Computed values

α-Ta5Si3 in I4/mcm, Pb substituting for Si (9-fold site), 8.33% Pb by r2SCAN → lattice parameter a 6.588 angstrom, cell parameter along the c axis 11.93 angstrom, average distance from the dopant site to its 9 nearest neighbors 2.735 angstrom, relative change in volume per atom 2.485 %
Cs<sub>2</sub>NbBr<sub>2</sub>I<sub>4</sub> in I4/mmm, no. 139 by OFR2 → density of states within about 0.4 eV of the Fermi energy 0.804 states/eV per atom
HfVS<sub>2</sub>Se<sub>2</sub> in C2/m, no. 12, sheet, 1 layer by HSE06+D3(BJ) (remark: doubtful: the cells may be in different spin or electronic states, so their differences needn't come from the stated change) → density of states within about 0.2 eV of the Fermi energy 0.074 states/eV per atom, degree of spin polarisation around E<sub>F</sub> 40.07 %, highest spin magnetic moment among all atomic sites 1.341 μ_B
SrCoTeO<sub>5</sub> in C2/c, no. 15, (110) slab, 10.4 Å film by r2SCAN → ionization potential (IP) 4.37 eV
SrAu<sub>2</sub>Ga<sub>2</sub>Sn, (11-20) film, about 9 Å thick, with Cd for the outermost Au by PBEsol → workfunction 3.77 eV
Ta2WRu9 in P4/mmm, neutral Ta vacancy, 48-atom cell by v2-sregTM → density of states within about 0.4 eV of the Fermi energy 1.101 states/eV per atom
Hf2VSe3Te3 in Cm, sheet, 1 layer by r²SCAN+D3(BJ) → mean NN distance 2.672 angstrom, thickness between the outermost atoms 3.620 angstrom, lattice parameter a 3.759 angstrom, lattice parameter b 19.46 angstrom
CaY<sub>2</sub>Se<sub>4</sub> in Imma, no. 74, (110) slab, 14.5 Å film by LDA → calculated band-gap energy 1.35 eV
Au<sub>2</sub>Zn<sub>2</sub>In in I4/mmm, no. 139, (100) slab, 9.2 Å film by PBEsol → density of states within about 0.2 eV of the Fermi energy 0.353 states/eV per atom
Ag2HgSiSeTe3 in Cm by PBEsol (remark: doubtful: it relaxed to a cell whose proportions differ from the given one's by over 8%) → average volume per atom 29.0 Å3/atom
ordered CaSe<sub>0.8</sub>Te<sub>0.2</sub> in I4/m, no. 87 by PET-MAD-S 1.6 (machine-learned potential) (remark: without LO-TO splitting) → highest Γ-point phonon frequency 230 1/cm
Sr<sub>2</sub>Au<sub>4</sub>AlSn<sub>3</sub> in P-4m2, no. 115 by BEEF-vdW → density of states within about 0.4 eV of the Fermi energy 0.397 states/eV per atom
Co<sub>5</sub>Si in P4/mmm, no. 123 by mBEEF → calculated band-gap energy 0.00 eV
Sc2PdCuAl4 in Amm2, (010) surface, 10.3 Å film by r²SCAN+rVV10 → workfunction 4.35 eV
thortveitite-type scandium digermanate, Pd<sub>Ge</sub>, 1 in 6 by PBEsol (remark: doubtful: two programs disagree under PBEsol) → substitutional energy 5.86 eV
YNpSb2 in P4/mmm by LDA → magnetization M 0.98 Bohr magnetons per atom
calcium metaniobate (CaNb<sub>2</sub>O<sub>6</sub>) in C2/m, no. 12, (010) slab, 7.6 Å film by r2SCAN → ionization potential (IP) 6.87 eV
CaLaAuGe in F-43m, no. 216, B<sub>i</sub><sup>0</sup>, 32-atom cell by HSE06 → density of states within about 0.4 eV of the Fermi energy 0.295 states/eV per atom
Fr<sub>3</sub>Ag<sub>3</sub>Sb<sub>2</sub> in R-3m, no. 166 by PBEsol → bulk modulus K 18 GPa
BaSr2Fe3O9 in P-3m1 by PBEsol+DMFT → largest screened d-shell local moment in the paramagnetic phase 3.759 μ_B, largest instantaneous d-shell magnetic moment 3.921 μ_B
Zr<sub>5</sub>Fe<sub>4</sub>Rh in P4/mmm, no. 123, (101) slab, 12.4 Å film by r2SCAN → magnetization M 0.40 Bohr magnetons per atom
Ag<sub>2</sub>PdF<sub>4</sub> in P2<sub>1</sub>/c, no. 14, (010) slab, 13.1 Å film by r2SCAN (remark: doubtful: it includes the strain energy of another functional's geometry) → E<sub>surf</sub> 0.46 J/m2
Ga2Al3PAs4 in R3m, (11-20) surface, 6.0 Å film by HISS → ionization potential (IP) 6.02 eV
fergusonite lutetium orthotantalate in C2/c, no. 15, Y<sub>Lu</sub>, 1 in 4 by LDA (remark: doubtful: it includes the strain energy of another functional's geometry) → substitutional energy -0.31 eV
BaIr<sub>8</sub>P<sub>4</sub> in I4/m, no. 87 by PBEsol → second-order elastic constant C<sub>33</sub> 294.6 GPa, second-order elastic constant C<sub>44</sub> 113.0 GPa, Hill-averaged Poisson ratio 0.328, isotropic aggregate V<sub>P</sub> 4.935 km/s, transverse wave speed c<sub>T</sub> in a polycrystalline solid 2.495 km/s, Debye characteristic temperature from elastic data 329.0 K
CuAl<sub>2</sub>AsSe<sub>2</sub> in I-4m2, no. 119 by vdW-DF2 → m<sub>e</sub>* 0.13 m_e
Nb<sub>3</sub>Pd<sub>2</sub> in I4/mmm, no. 139 by HSE06 (remark: doubtful: it includes the strain energy of another functional's geometry) → heat of formation -0.31 eV/atom
ZrMoO<sub>5</sub> in C2/c, no. 15, N<sub>O</sub> (site 2 of 3), 5% N by TASK → total magnetization of the cell 1 μ_B, highest spin magnetic moment among all atomic sites 0.670 μ_B
ordered Cs<sub>0.5</sub>Rb<sub>0.5</sub>CdP in P-3m1, no. 164, Cs<sub>Rb</sub><sup>0</sup>, 24-atom cell, from the pure elements by HSE06 (remark: doubtful: it includes the strain energy of another functional's geometry) → defect formation enthalpy ΔH<sub>f</sub> 0.10 eV
Li2Al2SeS3 in C2 by HSE06 (remark: doubtful) → directionally averaged hole effective mass (harmonic mean) 0.722 m_e
indium gallium zinc oxide (InGaZnO<sub>4</sub>) in R3m, no. 160, Tl<sub>Zn</sub>, 1 in 4 by r²SCAN+SOC → substitutional energy 3.22 eV
Ti4C2SnPb in P2/m by r2SCAN → density of states within about 0.4 eV of the Fermi energy 0.600 states/eV per atom, Hill shear modulus 62.82 GPa, isotropic Young's modulus in the Voigt–Reuss–Hill (VRH) scheme 162.2 GPa, excess enthalpy over a mechanical mixture of R-3m Ti<sub>2</sub>CSn and R-3m Ti<sub>2</sub>CPb 3.771 meV atom⁻¹, Hill-averaged Poisson ratio 0.291, isotropic aggregate V<sub>P</sub> 5.409 km/s